First-principles data

Calculations on an orthorhombic Ti₄GaC₂(021) slab [Cmcm, No. 63] (Ti-terminated, with C beneath) with DFT (r2SCAN) yield a work function Φ of 3.15 eV.
With DFT (r2SCAN), we obtain for a tetragonal MnFeAl₂(001) slab [I4/mmm, No. 139] (MnFe-terminated, with 2 Al beneath) a work function Φ of 4.13 eV.
With DFT (r2SCAN), we obtain for a L21 Pd₂HfSn(111) slab (Pd-terminated, with Hf beneath) a work function Φ of 4.45 eV.
Calculations on the (001) surface of Ni2RhS4 [Imma] (ending in Ni over 2 S) with DFT (r2SCAN) yield a work function Φ of 5.55 eV.
Calculations on the (110) face of tetragonal Mo₂FeB₂ (molybdenum iron boride) [P4/mbm, No. 127] (Mo-terminated, with 2 Fe beneath) with DFT (r2SCAN) yield a work function Φ of 4.52 eV.
With DFT (r2SCAN), we obtain for a monoclinic Hf₅S₈(001) slab [C2/m, No. 12] (terminated by 2 S, with 2 Hf beneath) a work function Φ of 5.09 eV.
Calculations on a trigonal Ba₃CaIr₂O₉(0001) slab [P-3m1, No. 164] (Ba-terminated, with 3 O beneath) with DFT (r2SCAN) yield a work function Φ of 3.82 eV.
With DFT (r2SCAN), we obtain for a cubic VCrMnAl(100) slab [F-43m, No. 216] (CrMn-terminated, with VAl beneath) a work function Φ of 3.83 eV.
Calculations on an orthorhombic HfMnSi(100) slab [Pnma, No. 62] (terminated by half a plane of Hf, with Hf beneath) with DFT (r2SCAN) yield a work function Φ of 3.42 eV.
Calculations on a hexagonal La₅RuPb₃(0001) slab [P6₃/mcm, No. 193] (La₂Ru-terminated, with La₃Pb₃ beneath) with DFT (r2SCAN) yield a work function Φ of 2.26 eV.
With DFT (r2SCAN), we obtain for a tetragonal ordered ZrCuSiAs₀.₅P₀.₅(001) slab [P4mm, No. 99] (terminated by 2 Cu, with P beneath) a work function Φ of 4.85 eV.
With DFT (r2SCAN), we obtain for a rhombohedral Ti₂AlC(01-12) slab [R3m, No. 160] (Ti-terminated, with C, Ti and Al beneath) a work function Φ of 3.17 eV.
Calculations on a η-Nb₃Fe₃N(110) slab (terminated by half a plane of Fe, with 2 Nb beneath) with DFT (r2SCAN) yield a work function Φ of 3.83 eV.
Calculations on a cubic BaIrP(111) slab [P2₁3, No. 198] (Ba-terminated, with P beneath) with DFT (r2SCAN) yield a work function Φ of 2.87 eV.
With DFT (r2SCAN), we obtain for a monoclinic Fe₃Ga₄(11-1) slab [C2/m, No. 12] (Fe-terminated, with FeGa beneath) a work function Φ of 4.10 eV.
With DFT (r2SCAN), we obtain for the (0001) surface of Mg4PdAu3 [R-3m] (ending in Au over Mg, Au and Mg) a work function Φ of 4.22 eV.
With DFT (r2SCAN), we obtain for a cubic Ba₃Bi₄O₁₂(310) slab [Im-3m, No. 229] (terminated by half a plane of O, with 2 O and Ba₂Bi₂O₂ beneath) a work function Φ of 5.58 eV.
Calculations on a tetragonal HoFe₄Al₈(110) slab [I4/mmm, No. 139] (HoFe₂-terminated, with 2 Al beneath) with DFT (r2SCAN) yield a work function Φ of 3.56 eV.
Calculations on the (101) face of orthorhombic ThSi (thorium monosilicide) [Pnma, No. 62] (Th-terminated, with Th beneath) with DFT (r2SCAN) yield a work function Φ of 2.88 eV.
With DFT (r2SCAN), we obtain for a cubic LiNiH₃(111) slab [Pm-3m, No. 221] (LiH₃-terminated, with Ni beneath) a work function Φ of 3.66 eV.
Calculations on a rhombohedral Fe₃CoSi₄(10-11) slab [R3, No. 146] (Fe-terminated, with Si and FeSi beneath) with DFT (r2SCAN) yield a work function Φ of 4.30 eV.
With DFT (r2SCAN), we obtain for a hexagonal Ca₂CuZn₂P₃(10-12) slab [P6₃/mmc, No. 194] (terminated by half a plane of Ca, with Cu (out of CuP₂), 2 P (out of CuP₂), Zn, half a plane of Ca and Zn beneath) a work function Φ of 2.88 eV.
Calculations on a hexagonal YNiSn(0001) slab [P-62m, No. 189] (Ni₂Sn₃-terminated, with Y₃Ni beneath) with DFT (r2SCAN) yield a work function Φ of 4.65 eV.
Calculations on a monoclinic Ni₃PtSi₄(001) slab [Pm, No. 6] (Si-terminated, with Ni, Ni, Si and Si beneath) with DFT (r2SCAN) yield a work function Φ of 4.54 eV.
With DFT (r2SCAN), we obtain for the (100) surface of SrCa2LaIr [P4/mmm] (ending in CaLaIr over SrCa) a work function Φ of 2.80 eV.
With DFT (r2SCAN), we obtain for an orthorhombic La₄Pd₃Si(010) slab [Pmm2, No. 25] (La₂Pd₂-terminated, with La₂PdSi beneath) a work function Φ of 2.93 eV.
Calculations on a monoclinic Nb₂PdS₆(20-1) slab [C2/m, No. 12] (S-terminated, with 2 S beneath) with r2SCAN+rVV10 yield a work function Φ of 5.80 eV.
Calculations on a cubic Sc₆Ru₇Al₁₆(100) slab [Fm-3m, No. 225] (Sc₄Ru₃-terminated, with 4 Al beneath) with DFT (r2SCAN) yield a work function Φ of 3.45 eV.
With DFT (r2SCAN), we obtain for a tetragonal ordered Sn₀.₇₅Ge₀.₂₅(101) slab [P-4m2, No. 115] (terminated by half a plane of Sn, with Sn and SnGe beneath) a work function Φ of 4.09 eV.
Calculations on a trigonal NiAuIn₂(0001) slab [P-3m1, No. 164] (In-terminated, with Ni beneath) with DFT (r2SCAN) yield a work function Φ of 3.98 eV.
Calculations on the (010) surface of MnPt5 [C2/m] (ending in MnPt over 2 Pt) with DFT (r2SCAN) yield a work function Φ of 4.43 eV.
Calculations on an orthorhombic PdAu₄In₂(110) slab [Cmmm, No. 65] (AuIn-terminated, with PdAu beneath) with DFT (r2SCAN) yield a work function Φ of 4.28 eV.